DFT results

compound  case  theory  result
gaseous HfEtCl2  name: dichloro(ethyl)hafnium  ωB97X-D3(BJ)  central atom–ligand distance d(Hf–C) 2.190 Å; central atom–ligand distance d(Hf–Cl) 2.345 Å; minimum C-Hf-Cl angle 113 degrees; widest angle at hafnium between Hf–C and Hf–Cl bonds 116 degrees; angle subtended at Hf by two Cl atoms 131 degrees
reactant complex of the gas-phase reaction HfCpCl3 + C6H5OH → Hf(OC6H5)Cl3 + CpH  singlet; second reactant: a molecular model of a phenolic hydroxyl; surface modeled: an oxidised carbon mask, or a resist  ωB97X-D3(BJ)  r_Hf–C (bond cleaved in the reaction) 2.47 Å; Mayer bond order (MBO) of the Hf–C bond cleaved during the reaction 1.89; r_H–O (bond cleaved in the reaction) 0.97 Å; Mayer bond order (MBO) of the H–O bond cleaved during the reaction 0.90; Hf-O bond distance (bond that forms during the reaction) 2.40 Å; Mayer bond order of the Hf–O bond formed in the reaction 0.29